Computed values

Compound  Case  Functional  Remark  Result
Mo(110), with half a layer of O in threefold hollows (2×1)  N atom (in C3H3N2; bonded to H and 2 C) of reacted imidazole (split into C3H3N2 (on Mo) and H (on Mo)), coverage 0.89 per nm²  PBEsol ΔSCF on r2SCAN+rVV10 geometries  its lab check passed, but had no case like this; other products may be lower  core-level N 1s binding energy (from the Fermi level, calibrated to one measured line) 400.19 eV
SiHCl* → SiH* + Cl* on Co(0001)  -  r2SCAN+rVV10//rev-vdW-DF2  the same calculation in rev-vdW-DF2 missed its lab check  activation barrier from the adsorbed reactant 0.03 eV
near-interface Si dangling-bond defect (three O neighbors) in the polar-face SiO2/4H-SiC stack after substitution of As for the undercoordinated atom  4.6 Å into the a-SiO2 from interface 1, (0001) Si face of 4H-SiC in contact with SiO2  HISS  one site in one model; one charge is only metastable; the same calculation in HSE06 missed its lab check  transition level above valence band of 4H-SiC (0/-1) 4.59 eV
SiO2 on Si3N4  O atom (bonded to 2 Si at 1.59 to 1.63 Å with an angle of 132°; 4.3 Å from the defect's centre; 0.9 Å into the amorphous SiO2 from the interface) at an O vacancy (charge -1; spin moment 1 μB; 2.7 Å into the amorphous SiO2 from the interface) in a stack  r2SCAN ΔSCF on HSE06 geometries  atoms' shifts narrowly missed their lab check; one small model of the interface; the mean of any spin-split line  core-level O 1s binding-energy shift (relative to the mean line inside the amorphous SiO2 without the defect) -1.16 eV